First-principles data

LAK on r2SCAN geometries run on non-crystalline In2O3, O atom (bonded to 4 In; 2.71 Å from the defect) at an O vacancy (charge +2; the missing O was bonded to 4 In; nearest metals In at 2.2 Å, In at 2.6 Å, In at 2.7 Å, In at 2.8 Å and In at 3.6 Å) (remark: such values missed their lab check; a learned potential made the glass; includes a lasting rearrangement of the glass) finished: quadrupole coupling C_Q of ¹⁷O = 2.66 MHz
LAK on r2SCAN geometries run on amorphous Ga2O3, O atom (bonded to 3 Ga at 1.82 to 1.92 Å), defect-free, quenched sample 7 (remark: such values missed their lab check; a learned potential made the glass) finished: quadrupole coupling C_Q of ¹⁷O = 5.02 MHz